Simulation summary

At the rVV10 level, COS (space group R3m) (at 8 GPa) shows an atomic volume of 14 A^3/atom. According to DFT (PBEsol), DyInCu3Au (space group R3m) has an atomic volume of 16 A^3/atom. According to HSE06 hybrid DFT, CuZrP2 (space group P4/nmm) (under 6 GPa) has a DOS within ~0.2 eV of EF of 0.255 states/eV per atom. According to HSE06+D3, TiSn2PtSe8 (space group P2/m) has a mean bond length between the Ti site and its 6 nearest neighbours of 2.589 Å. According to PBEsol+DMFT, Mn2Ru4SiGe (space group P4/mmm) has a maximum long-time d-shell magnetic moment in the paramagnetic phase of 3.286 μ_B and a largest unscreened (instantaneous) d-shell local moment of 3.506 μ_B. According to r2SCAN meta-GGA, Ba4NiAgO8 (space group Cmmm) (+2% strain along [100], no Poisson relaxation) has a net magnetic moment μ of 0.1 Bohr magnetons per atom. According to r2SCAN meta-GGA, Tl2S (space group P-3m1) (on the lattice of Tl2Se) has an elastic tensor component C33 of 9.94 GPa, an elastic tensor component C44 of 10.74 GPa, a Voigt-Reuss-Hill Poisson ratio ν_VRH of 0.260, a longitudinal sound speed in the polycrystalline material of 1.694 km s⁻¹, a polycrystalline shear wave velocity of 0.965 km s⁻¹ and an elastic Debye temperature θD of 99.30 K. According to rev-vdW-DF2, Hf4SnS3Se7 (space group P3m1) (+1.6% strain along [1-100], no Poisson relaxation) has a calculated band gap of 0.2 eV. At the rVV10 level, C18H10Cl2O2S2 (space group P-1) shows a harmonic mean of the directional hole effective masses of 5.660 m0. At the HSE06 hybrid DFT level, TaAg8 (space group I4/mmm) (under biaxial strain of +1.6% in the (001) plane) shows a DOS within ~0.2 eV of EF of 0.516 states/eV per atom. At the DFT-LDA level, CH3Br (space group Cmc21) (remark: doubtful) shows a harmonic mean of the directional hole effective masses of 1.596 m0. According to optB86b-vdW, Ru8Ge (space group I4/mmm) has an atomic volume of 14 A^3/atom. At the DFT-LDA level, Mg4SSe2Te (space group Ama2) shows a harmonic mean of the directional hole effective masses of 0.490 m0 and an E − E(I-42m ordering) of 13.69 meV per atom. According to r2SCAN meta-GGA, BaAgZn6 (space group P4/mmm) has a DOS within ~0.2 eV of EF of 0.471 states/eV per atom. At the DFT (PBEsol) level, KMgCuO2 (space group P2/c) shows a calculated density of 3.323 g/cc, an average nearest-neighbor distance of 2.040 Å, a cell length a of 5.945 Å, a b of 4.861 Å, a c-axis lattice parameter of 5.605 Å and a lattice angle β of the conventional cell of 101.3 degrees. At the PET-MAD-S 1.6 (machine-learned potential) level, NaCaLuF6 (space group P3) shows an atomic volume of 12 A^3/atom. According to GW (G0W0@r²SCAN), ZnAl2O4 spinel (space group Fd-3m) has a calculated band gap of 6.9 eV. According to HSE06 hybrid DFT, CoPdAu2In (space group P3m1) (+2% uniaxial strain along [0001], other dimensions held) has a DOS within ~0.4 eV of EF of 0.371 states/eV per atom, a largest local magnetic moment (spin contribution) of 2.148 μ_B, a ΔE vs. the undeformed cell of 4.192 meV per atom and a σ (uniaxial, tension positive) of 3.184 GPa. According to revTPSS, La3GeN2 (space group I4/mmm) (remark: doubtful: it includes the strain energy of another functional's geometry) has a formation energy per atom of -1.0 eV atom⁻¹. At the MACE-MPA-0 (machine-learned potential) level, Co2VGeSi2 (space group P4/mmm) shows a GH of 48.19 GPa, an E_Hill of 134.4 GPa, an elastic tensor component C11 of 313.6 GPa, an elastic tensor component C12 of 183.6 GPa, an elastic tensor component C13 of 180.0 GPa and an elastic tensor component C33 of 229.6 GPa. According to HSE06 hybrid DFT, CdHg3Te4 (space group I-42m) has a calculated band gap of 0.3 eV. According to MACE-MPA-0 (machine-learned potential), Ba3CaSn2O9 (space group P-3m1) has a GH of 48.84 GPa, an E_Hill of 126.0 GPa, an elastic tensor component C11 of 159.3 GPa, an elastic tensor component C12 of 63.64 GPa, an elastic tensor component C13 of 74.54 GPa and an elastic tensor component C33 of 154.2 GPa. According to HSE06+D3(BJ), C18H14N2S4 (space group P21/c) (under biaxial strain of -0.5% in the (100) plane) (remark: doubtful) has a harmonic mean of the directional hole effective masses of 4.225 m0. At the SOGGA11 level, LiCa2AgP2 (space group P-6m2) shows a lowest zone-center optical phonon frequency (negative if imaginary) of 63.33 cm⁻¹. At the LAK level, Sc3InAlN5 (space group R3m) (+1.5% biaxial strain in (10-10), no Poisson relaxation) shows a calculated band gap of 1.5 eV. At the r2SCAN meta-GGA level, SrCdGe2As4 (space group P1) shows a CBM effective mass of 0.13 m0. At the TASK level, C4H4Cl2 (space group P-1) shows a CBM effective mass of 1.61 m0. According to SevenNet-0 (machine-learned potential), Zn4SSeTe2 (space group C2/m) has a GH of 21.26 GPa, an E_Hill of 57.98 GPa, a Voigt-Reuss-Hill Poisson ratio ν_VRH of 0.363, a longitudinal sound speed in the polycrystalline material of 4.000 km s⁻¹, a polycrystalline shear wave velocity of 1.854 km s⁻¹ and an elastic Debye temperature θD of 225.1 K. According to r2SCAN meta-GGA, CrMo3C2N2 (space group P3m1) has an elastic tensor component C33 of 818.9 GPa, an elastic tensor component C44 of 260.3 GPa, a Voigt-Reuss-Hill Poisson ratio ν_VRH of 0.221, a longitudinal sound speed in the polycrystalline material of 9.069 km s⁻¹, a polycrystalline shear wave velocity of 5.425 km s⁻¹ and an elastic Debye temperature θD of 839.0 K. At the HSE06 hybrid DFT level, Zn3Cu3S5Se (space group P1) shows a calculated band gap of 0.0 eV. According to HSE06 hybrid DFT, Cd4SSe2Te (space group I-42m) has a calculated smallest valence-to-conduction band gap at the same k-point of 1.523 eV. At the optB88-vdW level, C16H22N2O4S (space group P1) (under 2 GPa) shows a CBM effective mass of 1.02 m0.